[DFT-r2SCAN] Ca4Zn3Si(0 0 1) (space group Pmm2, #25): adsorption energy of whole N2 in r2SCAN = -0.67 eV
[DFT-r2SCAN] TaCo4Ni15 (space group P4/mmm, #123): density = 9.83 g/cm³, energy above competing phases = 39 meV/atom, cohesive energy = 4.87 eV/atom, states at Fermi level = 1.08 per eV per atom
[the study of a defect (r²SCAN, against HSE06's band edges)] clinoenstatite (MgSiO3) (space group P21/c, #14), H_{i} defect: defect's formation energy in mid-gap, under the growth that favours it = 1.20 eV
[r²SCAN+rVV10] TlMo3Te3(10-10) (space group P63/m, #176): surface energy = 0.27 J/m²
[HSE06 (on a learned potential's structures, which DFT didn't relax again where its forces were small, with any size correction from that potential's own relaxations, and in HSE06's lattice)] Ba3Nb4O12 (space group P4/mmm, #123), ion: Cu, by: interstitial, directions: 1 (remark: here with no correction for the supercell's size): migration barrier for interstitial Cu along the easiest path, by HSE06 = 0.271 eV
[BEEF-vdW, on RPBE's structures] ScVB4 (space group P6/mmm), (0001) surface: adsorption energy of O by BEEF-vdW = -3.19 eV
[DFT-r2SCAN] lithiowodginite (LiTa3O8): bulk modulus = 120 GPa
[DFT-HSE06] Ag16In7SbB8S32 (space group I-4, #82): magnetic moment = 0.00 μB per atom
[DFT-r2SCAN] LaMnGe2 (space group P21/m, #11): largest atomic moment = 3.49 μB, magnetisation = 0.00 T, size of the spin polarisation at Fermi level = 0.00 %, lead of parallel spins over the best other order = -57 meV per magnetic atom
[DFT-r2SCAN] Heusler LuPd2In (space group Fm-3m, #225): magnetic moment = 0.00 μB per atom
[DFT-r2SCAN] Zr36Pb12SiO12 (space group P1), no spin: volume = 18.8 Å³ per atom
[DFT-r2SCAN] Ta2V3Si3 (space group Ibam, #72): formation energy = -0.61 eV per atom
[DFT-r2SCAN] wurtz-stannite Ag2HgGeS4 (space group Pmn21, #31): electronic permittivity by r2SCAN = 7.38
[r²SCAN+rVV10] Pt3P2S8 (space group P-3m1) (remark: no self-trapped carrier was found): hole self-trapping energy = 0.00 eV
[DFT-r2SCAN] Mn3Ru13(1 1 1) (space group Amm2, #38): surface energy = 2.36 J/m²
[DFT-r2SCAN] Ta4GaC3 (space group P63/mmc, #194), H_{i} defect: binding energy of one added H atom = -0.84 eV, volume that one added H atom takes up = 1.6 Å³, change of the cell's net moment with one H atom added = 0.00 μB
[DFT-r2SCAN] Ca4Cu3Al (space group Pmm2, #25): bulk modulus = 38 GPa
[DFT-r2SCAN] FeCo4 (space group I4/m), (121) surface: work function = 4.87 eV
[DD-r²SCANH with spin-orbit coupling] NbO2 (space group P21/c, #14): excess of the least direct gap over the band gap by DD-r2SCANH = 0.41 eV
[DD-r²SCANH with spin-orbit coupling] PbMgGa2N4 (space group I-42m, #121): excess of the least direct gap over the band gap by DD-r2SCANH = 0.00 eV
[r²SCAN+rVV10] Nb2Te(0 0 1) (space group P4/nmm, #129): surface energy = 0.26 J/m²
[DFT-r2SCAN] YPd4Si2(2 0 1) (space group P42/mnm, #136): work function = 4.17 eV
[r²SCAN+rVV10] As2Se2S(1 0 0) (space group Pnma, #62): surface energy = 0.22 J/m²
[DFT-r2SCAN] In(TeO3)F (space group P21/m, #11): bulk modulus = 60 GPa